Relaxed structures from a DFT study of interstitial H near the interface of SiO2 on relaxed Si0.5Ge0.5(001)

They can include metastable forms and reference structures, such as a clean host or a free molecule. Learned potentials proposed many of the starting structures, and made any amorphous part.

A periodic cell (Ge47H5O72Si89, charge +1), relaxed in r2SCAN:
213
Lattice="11.1006 0 0 0 11.1006 0 0.0499 0.6202 30.3851" pbc="T T T"
O 10.428 5.547 0.09
O 10.969 0.374 0.333
O 5.373 9.186 0.43
Ge 6.646 1.159 0.531
Ge 1.678 7.327 0.47
O 3.534 10.963 0.465
Si 4.698 4.785 0.708
Si 6.62 6.303 0.743
Si 0.977 1.486 0.808
Si 9.94 10.29 0.819
Si 9.527 4.459 0.893
Si 5.863 8.303 1.725
Si 2.717 0.332 1.84
Ge 5.638 2.935 1.922
Si 2.854 5.75 1.877
Ge 0.117 8.575 1.93
Si 8.242 0.172 2.058
Ge 10.984 3.053 2.104
Si 8.208 5.655 2.323
Ge 4.24 7.187 3.234
Ge 4.142 1.594 3.302
Si 1.469 4.389 3.311
Si 6.996 9.745 3.311
Si 1.544 9.9 3.31
Ge 9.746 7.181 3.354
Ge 9.612 1.584 3.461
Si 6.951 4.172 3.552
Ge 0.052 0.133 4.701
Si 2.803 3 4.714
Ge 0.05 5.724 4.724
Ge 5.524 5.683 4.739
Si 2.875 8.538 4.708
Ge 5.55 11.184 4.654
Si 8.389 8.528 4.774
Si 8.343 2.927 4.932
Ge 1.453 1.567 6.101
Si 4.134 4.339 6.149
Ge 1.483 7.128 6.101
Ge 7.011 7.079 6.111
Si 4.183 9.883 6.128
Si 9.749 9.889 6.139
Ge 6.955 1.46 6.163
Si 9.755 4.353 6.165
Ge 0.063 2.974 7.525
Ge 5.573 2.957 7.51
Si 2.786 5.697 7.525
Si 8.365 5.691 7.526
Ge 0.065 8.527 7.519
Ge 5.609 8.525 7.501
Si 2.813 11.245 7.5
Si 8.372 11.21 7.537
Ge 9.74 1.543 8.901
Ge 4.164 1.554 8.909
Si 1.45 4.334 8.925
Si 7.014 4.311 8.904
Ge 4.179 7.106 8.884
Ge 9.724 7.107 8.905
Si 1.472 9.886 8.915
Si 7.014 9.867 8.918
Si 2.824 2.979 10.294
Si 8.391 2.954 10.286
Ge 5.589 5.686 10.275
Ge 11.114 5.67 10.302
Si 2.834 8.509 10.291
Si 8.36 8.513 10.296
Ge 0.062 11.241 10.313
Ge 5.612 11.255 10.292
Ge 1.493 1.577 11.707
Ge 7.045 1.571 11.704
Si 4.182 4.334 11.675
Si 9.721 4.296 11.708
Ge 1.455 7.072 11.667
Ge 6.999 7.096 11.685
Si 4.206 9.882 11.658
Si 9.722 9.867 11.665
Ge 11.112 8.478 13.021
Si 2.886 11.248 13.049
Ge 0.073 2.98 13.122
Ge 5.635 3.039 13.067
Si 2.798 5.642 13.076
Si 8.332 5.652 13.063
Ge 5.591 8.532 13.073
Si 8.408 11.236 13.081
Si 1.436 9.883 14.307
Ge 4.328 1.55 14.438
Ge 9.74 6.986 14.424
Ge 4.083 7.137 14.415
Si 7.065 9.85 14.448
Ge 9.762 1.557 14.499
Si 1.492 4.308 14.572
Si 6.947 4.42 14.551
Si 8.386 3.033 15.835
Si 8.422 8.447 15.787
Si 2.677 8.524 15.76
Ge 0.125 11.191 15.832
Si 2.843 2.789 15.895
Ge 5.505 5.917 15.923
Ge 5.769 11.245 15.883
Ge 0.093 5.719 15.971
Ge 3.811 10.241 16.926
Si 2.062 0.813 17.046
Si 10.259 9.33 16.974
Si 4.017 4.436 17.109
Si 0.887 7.711 17.101
Si 7.422 1.388 17.162
Si 6.957 7.326 17.269
Ge 9.864 4.163 17.355
O 8.707 0.594 17.803
H 10.834 3.092 17.87
H 5.343 3.857 17.917
O 7.582 6.143 18.189
O 6.377 8.44 18.333
O 3.143 4.938 18.403
H 3.991 9.89 18.397
O 6.767 1.959 18.557
O 9.94 9.609 18.584
O 1.933 0.758 18.711
O 1.017 7.648 18.763
Si 8.754 5.436 19.047
O 4.215 2.058 19.13
Si 5.602 2.856 19.147
Si 9.059 10.844 19.147
O 0.747 5.244 19.582
O 9.719 6.616 19.635
Si 2.756 1.68 19.741
Si 2.186 4.571 19.686
O 1.878 3.014 19.82
Si 6.592 9.101 19.799
O 7.648 10.32 19.757
Si 0.222 6.751 19.853
O 9.921 0.591 20.241
O 7.978 4.66 20.267
O 5.162 9.654 20.362
Si 6.509 4.224 20.808
O 5.474 5.459 20.875
O 7.111 7.99 20.874
O 2.91 5.023 21.043
O 3.816 7.469 21.032
O 3.095 1.101 21.188
O 0.561 7.22 21.353
Si 4.099 5.969 21.557
Si 4.319 8.918 21.552
Si 10.382 11.356 21.772
O 3.041 9.752 22.032
O 9.8 9.871 22.009
O 0.872 11.306 22.081
O 6.629 3.395 22.172
Si 2.465 11.236 22.319
Si 6.83 7.918 22.475
O 9.729 1.294 22.805
O 5.393 8.64 22.751
Si 0.46 6.941 22.944
O 6.848 6.389 22.981
O 4.147 5.86 23.164
O 10.924 5.498 23.271
O 7.951 8.648 23.335
Si 9.471 9.124 23.398
O 1.905 7.069 23.633
O 10.577 7.999 23.635
Si 6.426 3.002 23.74
O 2.974 0.587 23.777
O 5.03 2.228 23.902
O 9.619 3.507 24.096
O 7.563 1.942 24.161
Si 9.178 1.981 24.159
Si 3.146 6.344 24.356
Si 10.016 4.989 24.513
Si 7.093 5.885 24.512
O 6.501 4.374 24.607
O 9.514 10.102 24.64
O 8.686 5.875 24.741
Si 3.958 1.399 24.783
O 2.712 5.048 25.198
O 3.86 7.412 25.323
O 9.731 1.337 25.538
O 6.42 6.937 25.545
O 3.051 2.48 25.551
O 10.843 5.017 25.89
Si 10.097 10.899 25.881
O 4.688 11.544 25.874
O 0.603 10.716 26.006
Si 3.124 3.915 26.268
Si 5.127 7.57 26.321
O 5.223 9.128 26.752
O 4.575 4.201 26.913
Si 4.471 10.523 27.129
O 9.431 10.306 27.233
O 2.872 10.302 27.277
Si 1.408 10.94 27.402
O 2.123 3.905 27.509
Si 10.589 5.03 27.483
O 1.369 1.413 27.706
O 4.936 6.695 27.667
O 9.085 5.544 27.812
O 10.795 3.532 28.102
Si 5.134 5.142 28.102
O 0.544 6.079 28.139
O 6.683 4.705 28.247
Si 1.176 2.887 28.308
Si 10.127 9.725 28.577
O 0.593 10.181 28.576
O 4.986 11.12 28.558
O 10.176 8.125 28.726
Si 7.957 5.388 28.958
Si 0.143 7.064 29.368
O 4.395 4.962 29.531
O 7.432 6.789 29.633
H 7.417 2.29 29.677
O 9.316 10.338 29.826
O 1.601 2.855 29.858
O 8.566 4.436 30.139
Si 5.046 11.258 30.196
H 2.762 8.947 30.342

A periodic cell (Ge47H5O72Si89, charge -1), relaxed in r2SCAN:
213
Lattice="11.1006 0 0 0 11.1006 0 0.0499 0.6202 30.3851" pbc="T T T"
O 10.458 5.536 0.12
O 10.962 0.374 0.308
O 5.378 9.192 0.402
O 3.543 10.972 0.422
Ge 6.654 1.167 0.521
Ge 1.699 7.327 0.482
Si 4.709 4.788 0.697
Si 6.626 6.307 0.73
Si 0.971 1.484 0.785
Si 9.939 10.284 0.797
Si 9.532 4.45 0.897
Si 5.862 8.307 1.704
Si 2.721 0.331 1.804
Ge 5.637 2.937 1.913
Si 2.865 5.743 1.875
Ge 0.115 8.575 1.917
Si 8.245 0.166 2.042
Ge 10.984 3.039 2.1
Si 8.206 5.653 2.311
Ge 4.247 7.187 3.225
Ge 4.134 1.59 3.28
Si 1.466 4.385 3.301
Ge 9.742 7.18 3.341
Si 6.989 9.744 3.293
Si 1.545 9.905 3.287
Ge 9.609 1.574 3.455
Si 6.948 4.173 3.542
Ge 5.54 11.183 4.636
Ge 0.05 0.127 4.69
Si 2.795 2.992 4.7
Ge 0.044 5.721 4.711
Ge 5.523 5.681 4.733
Si 2.867 8.538 4.689
Si 8.379 8.525 4.758
Si 8.335 2.923 4.919
Ge 6.938 1.462 6.147
Ge 1.442 1.565 6.091
Si 4.125 4.333 6.132
Ge 1.471 7.13 6.085
Ge 7.004 7.081 6.104
Si 4.17 9.882 6.111
Si 9.738 9.885 6.124
Si 9.745 4.351 6.151
Ge 0.047 2.97 7.514
Ge 5.554 2.952 7.504
Si 2.776 5.693 7.501
Si 8.357 5.688 7.517
Ge 0.048 8.523 7.508
Ge 5.591 8.522 7.488
Si 2.801 11.241 7.489
Si 8.354 11.209 7.514
Ge 4.144 1.545 8.907
Ge 9.709 1.544 8.882
Si 1.443 4.332 8.902
Si 6.994 4.312 8.891
Ge 4.162 7.097 8.867
Ge 9.712 7.103 8.901
Si 1.453 9.885 8.902
Si 6.994 9.871 8.898
Si 2.802 2.978 10.283
Si 8.363 2.953 10.273
Ge 0.016 5.664 10.285
Ge 5.567 5.683 10.267
Si 2.813 8.497 10.272
Si 8.33 8.514 10.274
Ge 0.03 11.244 10.289
Ge 5.593 11.244 10.292
Si 4.179 9.856 11.646
Si 9.687 9.871 11.639
Ge 1.446 1.583 11.683
Ge 7.006 1.583 11.702
Si 4.163 4.327 11.671
Si 9.71 4.3 11.674
Ge 1.45 7.064 11.667
Ge 6.972 7.106 11.671
Si 8.319 5.654 13.014
Ge 11.075 8.473 12.984
Si 2.848 11.245 12.993
Ge 0.038 2.996 13.112
Ge 5.6 3.041 13.086
Si 2.787 5.633 13.088
Ge 5.546 8.504 13.094
Si 8.372 11.237 13.061
Si 1.401 9.874 14.25
Ge 4.224 1.556 14.409
Ge 9.706 6.995 14.397
Si 7.02 9.862 14.434
Ge 9.706 1.574 14.478
Si 6.953 4.454 14.518
Ge 4.095 7.069 14.485
Si 1.469 4.297 14.574
Si 2.635 8.516 15.712
Si 8.322 3.037 15.805
Si 8.392 8.463 15.758
Ge 0.09 11.203 15.755
Ge 5.708 11.29 15.822
Si 2.843 2.845 15.908
Ge 0.066 5.744 15.942
Ge 5.545 5.823 15.979
H 5.45 3.065 16.301
Si 10.2 9.401 16.937
Ge 3.754 10.251 16.853
Si 2.006 0.835 16.963
Si 0.841 7.753 17.071
Si 7.109 1.633 17.194
Si 4.361 4.139 17.214
Ge 9.844 4.153 17.294
Si 6.964 7.323 17.259
H 10.841 3.094 17.784
O 8.383 0.909 18.031
O 3.282 5.092 18.221
O 7.669 6.221 18.224
O 6.397 8.466 18.316
H 3.924 9.841 18.31
Si 5.503 2.624 18.523
O 9.812 9.833 18.488
O 1.819 0.729 18.628
O 1.042 7.65 18.724
O 4.352 1.465 18.81
Si 8.813 5.428 19.035
Si 8.923 11.006 19.166
Si 2.905 1.54 19.524
Si 2.417 4.596 19.481
O 0.904 5.166 19.466
O 2.286 3.01 19.551
O 9.844 6.546 19.633
Si 0.351 6.646 19.79
Si 6.568 9.106 19.792
O 7.613 10.33 19.852
O 6.095 2.958 20.019
O 9.86 0.67 20.277
O 8.098 4.682 20.296
O 5.124 9.639 20.338
Si 6.683 4.165 20.891
O 3.008 5.017 20.928
O 5.603 5.372 20.914
O 7.067 7.98 20.875
O 3.124 1.044 21.037
O 3.926 7.427 21.088
O 0.717 7.097 21.299
Si 4.204 5.891 21.514
Si 4.324 8.919 21.556
Si 10.398 11.393 21.761
O 3.014 9.733 22.013
O 9.914 9.867 21.969
O 0.892 11.408 22.073
Si 2.499 11.264 22.217
O 6.919 3.551 22.363
Si 6.825 7.971 22.477
O 5.414 8.739 22.771
O 9.69 1.246 22.854
Si 0.553 6.869 22.881
O 4.166 5.749 23.132
O 6.81 6.468 23.059
O 11.038 5.422 23.254
O 8.002 8.694 23.273
Si 9.547 9.083 23.318
O 10.597 7.9 23.507
O 1.959 7.059 23.645
O 3.07 0.648 23.658
Si 6.525 3.084 23.847
O 5.12 2.299 23.931
Si 9.228 1.956 24.223
O 9.767 3.452 24.19
O 7.621 2.008 24.35
Si 3.218 6.312 24.315
Si 10.102 4.974 24.493
Si 7.155 5.932 24.549
O 9.646 9.994 24.614
Si 4.013 1.424 24.719
O 8.759 5.856 24.658
O 6.527 4.446 24.751
O 2.763 5.066 25.226
O 3.994 7.381 25.244
O 3.078 2.471 25.514
O 9.799 1.247 25.563
O 6.569 6.996 25.634
O 4.69 11.534 25.828
O 10.896 5.095 25.89
Si 10.171 10.808 25.858
O 0.676 10.643 26.015
Si 3.151 3.895 26.253
Si 5.199 7.572 26.306
O 5.248 9.13 26.755
O 4.592 4.148 26.939
Si 4.507 10.536 27.104
O 9.482 10.218 27.203
O 2.918 10.303 27.32
Si 1.443 10.914 27.417
O 2.129 3.875 27.479
Si 10.614 5.044 27.471
O 4.94 6.677 27.633
O 1.36 1.39 27.699
O 9.109 5.559 27.802
O 10.794 3.525 28.053
Si 5.149 5.132 28.088
O 6.702 4.711 28.241
O 0.577 6.052 28.175
Si 1.17 2.873 28.277
O 5.039 11.148 28.527
Si 10.158 9.691 28.573
O 0.622 10.157 28.59
O 10.204 8.096 28.753
Si 7.976 5.399 28.943
Si 0.176 7.044 29.395
O 4.408 4.968 29.519
O 7.448 6.797 29.621
H 7.424 2.299 29.667
O 1.581 2.86 29.833
O 9.326 10.331 29.796
O 8.587 4.443 30.12
Si 5.064 11.268 30.168
H 2.778 8.945 30.342

A periodic cell (Ge47H5O72Si89, charge +1), relaxed in HSE06:
213
Lattice="11.1006 0 0 0 11.1006 0 0.0499 0.6202 30.3851" pbc="T T T"
O 10.406 5.578 0.156
O 10.938 0.358 0.355
O 5.371 9.183 0.428
Ge 6.643 1.158 0.534
Ge 1.678 7.322 0.501
O 3.54 10.956 0.469
Si 4.694 4.795 0.726
Si 0.954 1.467 0.789
Si 6.615 6.3 0.764
Si 9.922 10.265 0.83
Si 9.515 4.461 0.924
Si 5.851 8.304 1.725
Si 2.703 0.33 1.826
Ge 5.626 2.931 1.923
Si 2.847 5.745 1.897
Ge 0.105 8.565 1.947
Si 8.226 0.16 2.06
Ge 10.983 3.044 2.104
Si 8.188 5.649 2.348
Ge 4.226 7.193 3.238
Ge 4.117 1.598 3.296
Si 1.455 4.385 3.317
Si 6.974 9.742 3.313
Si 1.53 9.906 3.309
Ge 9.724 7.181 3.364
Ge 9.594 1.581 3.455
Si 6.924 4.165 3.561
Ge 5.522 11.182 4.643
Ge 0.03 0.132 4.695
Si 2.781 2.999 4.716
Ge 0.027 5.718 4.723
Ge 5.5 5.684 4.737
Si 2.854 8.543 4.703
Si 8.364 8.529 4.776
Si 8.322 2.921 4.929
Ge 1.425 1.567 6.095
Si 4.104 4.343 6.143
Ge 1.457 7.131 6.092
Ge 6.985 7.079 6.107
Si 4.154 9.888 6.122
Si 9.721 9.894 6.133
Ge 6.924 1.457 6.153
Si 9.726 4.352 6.158
Ge 0.032 2.973 7.515
Ge 5.54 2.958 7.497
Si 2.756 5.699 7.515
Si 8.337 5.689 7.518
Ge 0.033 8.528 7.507
Ge 5.577 8.527 7.488
Si 2.781 11.245 7.491
Si 8.339 11.209 7.527
Ge 9.701 1.549 8.887
Ge 4.123 1.559 8.897
Si 1.417 4.337 8.909
Si 6.979 4.311 8.887
Ge 4.144 7.112 8.87
Ge 9.69 7.112 8.893
Si 1.437 9.89 8.901
Si 6.977 9.87 8.903
Si 2.78 2.983 10.281
Si 8.349 2.959 10.268
Ge 5.55 5.686 10.253
Ge 11.082 5.672 10.283
Si 2.794 8.514 10.274
Si 8.316 8.517 10.277
Ge 0.021 11.244 10.294
Ge 5.57 11.257 10.274
Ge 1.422 7.075 11.649
Si 4.159 9.888 11.64
Si 9.675 9.874 11.638
Ge 1.436 1.588 11.694
Ge 6.998 1.576 11.681
Si 4.138 4.341 11.653
Si 9.677 4.306 11.68
Ge 6.954 7.097 11.662
Ge 5.59 3.048 13.042
Si 8.298 5.663 13.034
Ge 5.535 8.525 13.048
Ge 11.06 8.478 12.983
Si 2.831 11.253 13.024
Ge 11.107 2.995 13.105
Si 2.76 5.644 13.058
Si 8.357 11.238 13.051
Si 1.374 9.884 14.266
Ge 4.258 1.573 14.406
Ge 9.698 6.999 14.403
Ge 4.043 7.132 14.412
Si 7.023 9.835 14.404
Ge 9.676 1.575 14.478
Si 1.431 4.326 14.54
Si 6.912 4.437 14.512
Si 2.6 8.522 15.72
Si 8.301 3.042 15.83
Si 8.38 8.457 15.764
Ge 0.052 11.204 15.766
Ge 5.693 11.218 15.803
Si 2.765 2.813 15.852
Ge 5.509 5.922 15.902
Ge 0.037 5.733 15.952
Ge 3.731 10.241 16.87
Si 1.978 0.816 16.973
Si 4.019 4.424 17.045
Si 10.192 9.38 16.955
Si 7.213 1.448 17.14
Si 0.822 7.737 17.087
Ge 9.825 4.151 17.33
Si 6.962 7.325 17.275
H 5.296 3.649 17.71
H 10.806 3.07 17.805
O 8.456 0.833 18.028
O 7.629 6.174 18.199
O 6.392 8.452 18.326
H 3.933 9.882 18.338
O 3.261 4.999 18.369
O 9.832 9.769 18.522
O 1.799 0.753 18.631
Si 5.669 2.358 18.598
O 1.034 7.645 18.735
O 4.242 1.655 18.762
Si 8.793 5.448 19.052
Si 8.963 10.942 19.21
O 0.855 5.199 19.519
Si 2.827 1.562 19.573
Si 2.319 4.571 19.638
O 9.809 6.593 19.603
O 2.147 2.998 19.689
Si 0.307 6.695 19.826
Si 6.568 9.081 19.81
O 7.606 10.317 19.84
O 6.175 2.979 19.962
O 9.875 0.638 20.298
O 8.086 4.724 20.325
O 5.126 9.619 20.338
Si 6.696 4.175 20.931
O 5.542 5.297 20.921
O 7.073 7.955 20.87
O 3.187 0.999 21.018
O 2.966 5.029 21.021
O 3.953 7.409 21.111
O 0.65 7.142 21.329
Si 4.196 5.885 21.586
Si 4.347 8.905 21.579
Si 10.436 11.4 21.794
O 3.043 9.725 22.029
O 9.947 9.888 22.027
O 0.941 11.421 22.027
Si 2.535 11.254 22.233
O 6.907 3.487 22.35
Si 6.85 7.947 22.482
O 5.451 8.736 22.769
O 9.764 1.285 22.865
Si 0.545 6.904 22.925
O 6.813 6.439 23.04
O 4.181 5.752 23.189
O 11.014 5.467 23.281
O 8.041 8.652 23.251
Si 9.56 9.105 23.375
O 1.983 7.057 23.622
O 10.648 7.963 23.59
O 3.09 0.66 23.656
O 5.159 2.249 23.937
Si 6.55 3.047 23.863
Si 9.276 1.972 24.244
O 9.782 3.476 24.2
O 7.668 1.993 24.339
Si 3.207 6.319 24.361
Si 10.094 4.998 24.526
Si 7.143 5.921 24.55
Si 4.029 1.421 24.743
O 6.541 4.424 24.728
O 8.743 5.866 24.666
O 9.559 10.029 24.657
O 2.736 5.074 25.251
O 3.967 7.395 25.281
O 3.108 2.499 25.495
O 9.842 1.266 25.579
O 6.533 6.989 25.604
O 10.872 5.124 25.922
Si 10.151 10.816 25.896
O 4.674 11.53 25.856
O 0.648 10.591 26.025
Si 3.145 3.902 26.273
Si 5.191 7.578 26.325
O 5.25 9.135 26.763
O 4.576 4.178 26.96
Si 4.491 10.525 27.129
O 9.46 10.254 27.244
O 2.903 10.281 27.319
Si 1.428 10.888 27.418
O 2.116 3.847 27.485
Si 10.593 5.028 27.503
O 1.348 1.37 27.66
O 4.961 6.688 27.652
O 9.091 5.538 27.838
O 10.779 3.497 28.038
Si 5.142 5.145 28.12
O 0.556 6.016 28.229
Si 1.149 2.84 28.265
O 6.685 4.701 28.28
Si 10.15 9.692 28.595
O 0.61 10.163 28.608
O 5.008 11.133 28.554
O 10.208 8.095 28.732
Si 7.96 5.386 28.981
Si 0.148 7.041 29.415
O 4.394 4.999 29.546
H 7.419 2.295 29.685
O 7.431 6.781 29.66
O 1.552 2.808 29.819
O 9.323 10.298 29.835
O 8.575 4.436 30.158
Si 5.049 11.255 30.194
H 2.761 8.938 30.363

A periodic cell (Ge47H5O72Si89, net moment 1 μB), relaxed in HSE06:
213
Lattice="11.1006 0 0 0 11.1006 0 0.0499 0.6202 30.3851" pbc="T T T"
O 10.386 5.594 0.159
O 10.927 0.35 0.352
O 5.371 9.18 0.416
Ge 6.635 1.159 0.534
Ge 1.671 7.32 0.505
O 3.535 10.949 0.467
Si 4.691 4.794 0.724
Si 0.948 1.457 0.778
Si 6.613 6.298 0.762
Si 9.916 10.256 0.833
Si 9.51 4.463 0.928
Si 5.846 8.304 1.72
Si 2.696 0.325 1.824
Ge 5.617 2.931 1.925
Si 2.845 5.744 1.897
Ge 0.099 8.561 1.955
Si 8.22 0.158 2.057
Ge 10.984 3.042 2.093
Si 8.18 5.646 2.351
Ge 4.223 7.195 3.236
Ge 4.107 1.596 3.296
Si 1.45 4.383 3.315
Si 6.966 9.742 3.31
Si 1.524 9.906 3.312
Ge 9.591 1.582 3.449
Ge 9.716 7.178 3.369
Si 6.915 4.164 3.565
Ge 5.515 11.182 4.644
Ge 0.023 0.134 4.697
Si 2.772 2.998 4.716
Ge 0.021 5.715 4.725
Ge 5.493 5.686 4.74
Si 2.849 8.543 4.705
Si 8.354 8.53 4.777
Si 8.317 2.92 4.927
Ge 1.416 1.57 6.099
Si 4.093 4.346 6.142
Ge 1.449 7.131 6.093
Ge 6.976 7.082 6.112
Si 4.146 9.889 6.125
Si 9.712 9.895 6.133
Ge 6.917 1.459 6.153
Si 9.718 4.351 6.161
Ge 0.023 2.975 7.522
Ge 5.529 2.961 7.494
Si 2.746 5.701 7.519
Si 8.329 5.691 7.52
Ge 0.024 8.529 7.506
Ge 5.568 8.529 7.496
Si 2.774 11.248 7.494
Si 8.331 11.21 7.529
Ge 9.69 1.549 8.893
Ge 4.115 1.565 8.9
Si 1.408 4.34 8.916
Si 6.963 4.316 8.884
Ge 4.132 7.114 8.877
Ge 9.684 7.114 8.896
Si 1.427 9.891 8.901
Si 6.969 9.873 8.91
Si 2.772 2.987 10.288
Si 8.328 2.963 10.263
Ge 5.539 5.688 10.261
Ge 11.073 5.676 10.291
Si 2.783 8.52 10.278
Si 8.31 8.516 10.281
Ge 11.113 11.244 10.297
Ge 5.563 11.266 10.278
Si 4.147 9.901 11.64
Si 9.666 9.876 11.644
Ge 1.424 1.59 11.695
Ge 6.984 1.587 11.692
Si 4.128 4.346 11.667
Si 9.649 4.311 11.672
Ge 1.415 7.08 11.659
Ge 6.943 7.103 11.667
Si 8.273 5.658 13.042
Ge 5.525 8.539 13.043
Ge 11.051 8.481 12.995
Si 2.826 11.266 13.033
Ge 11.083 3.004 13.084
Ge 5.579 3.055 13.062
Si 2.754 5.657 13.074
Si 8.349 11.245 13.054
Si 1.375 9.884 14.274
Ge 4.246 1.585 14.431
Ge 9.678 6.998 14.404
Ge 4.066 7.136 14.422
Si 7.007 9.851 14.407
Ge 9.674 1.578 14.476
Si 1.412 4.311 14.522
Si 6.902 4.437 14.544
Si 2.604 8.516 15.728
Si 8.288 3.015 15.836
Si 8.366 8.465 15.759
Ge 0.053 11.207 15.767
Ge 5.693 11.237 15.818
Si 2.756 2.855 15.855
Ge 0.034 5.722 15.937
Ge 5.466 5.888 15.948
Si 3.548 4.799 16.934
Ge 3.717 10.265 16.866
Si 1.979 0.859 16.955
Si 10.189 9.38 16.95
Si 0.818 7.718 17.078
Si 7.157 1.486 17.193
Ge 9.811 4.151 17.321
Si 6.939 7.322 17.258
H 10.8 3.083 17.812
H 5.412 3.893 17.919
O 8.409 0.829 18.056
O 7.631 6.193 18.19
O 6.388 8.459 18.314
H 3.914 9.925 18.342
O 3.25 4.936 18.55
O 9.835 9.784 18.515
O 1.811 0.825 18.611
Si 5.654 2.576 18.572
O 4.214 1.836 18.723
O 1.025 7.595 18.727
Si 8.776 5.449 19.046
Si 8.953 10.943 19.214
Si 2.856 1.601 19.568
O 0.813 5.168 19.626
O 9.79 6.592 19.615
Si 2.277 4.535 19.78
Si 0.286 6.682 19.842
Si 6.575 9.059 19.805
O 2.09 2.964 19.905
O 7.632 10.274 19.877
O 6.263 2.833 20.047
O 9.88 0.633 20.3
O 8.063 4.727 20.314
O 5.136 9.59 20.345
Si 6.712 4.099 20.94
O 7.067 7.909 20.853
O 3.268 0.905 20.952
O 5.507 5.176 20.959
O 4.004 7.366 21.14
O 2.902 5.039 21.165
O 0.625 7.188 21.335
Si 4.206 5.84 21.633
Si 4.375 8.873 21.591
Si 10.478 11.409 21.78
O 9.996 9.899 22.048
O 0.988 11.427 21.988
O 3.068 9.686 22.057
Si 2.583 11.233 22.189
O 6.998 3.496 22.392
Si 6.875 7.918 22.465
O 5.491 8.723 22.778
O 9.826 1.296 22.869
Si 0.56 6.927 22.927
O 6.833 6.416 23.039
O 4.232 5.756 23.246
O 8.088 8.611 23.211
O 11.017 5.494 23.285
Si 9.586 9.108 23.378
O 3.128 0.672 23.613
O 2.008 7.053 23.609
O 10.696 7.994 23.636
O 5.21 2.237 23.943
Si 6.602 3.037 23.881
Si 9.325 1.975 24.244
O 9.813 3.486 24.214
O 7.717 1.981 24.368
Si 3.218 6.324 24.375
Si 10.107 5.013 24.529
Si 7.152 5.91 24.552
Si 4.053 1.42 24.715
O 8.753 5.873 24.685
O 9.518 10.032 24.666
O 6.571 4.408 24.76
O 2.728 5.085 25.267
O 3.952 7.407 25.312
O 3.133 2.506 25.464
O 9.903 1.265 25.576
O 6.528 6.984 25.598
O 4.669 11.523 25.846
O 10.886 5.141 25.928
Si 10.156 10.806 25.89
O 0.649 10.538 26.019
Si 3.153 3.898 26.261
Si 5.198 7.58 26.329
O 5.267 9.137 26.77
O 4.578 4.182 26.959
Si 4.495 10.524 27.121
O 9.465 10.266 27.249
O 2.908 10.264 27.315
Si 1.431 10.864 27.404
O 2.123 3.819 27.472
Si 10.599 5.02 27.503
O 1.341 1.349 27.624
O 4.978 6.691 27.661
O 9.095 5.528 27.842
O 10.78 3.482 28.02
Si 5.146 5.145 28.119
Si 1.148 2.815 28.242
O 6.687 4.693 28.285
O 0.561 5.992 28.251
O 5.002 11.14 28.548
Si 10.155 9.688 28.592
O 0.617 10.158 28.61
O 10.218 8.088 28.709
Si 7.963 5.38 28.983
Si 0.146 7.037 29.417
O 4.392 4.997 29.543
H 7.406 2.295 29.681
O 7.434 6.776 29.66
O 1.548 2.776 29.797
O 9.325 10.277 29.837
O 8.577 4.43 30.16
Si 5.044 11.255 30.189
H 2.753 8.935 30.362
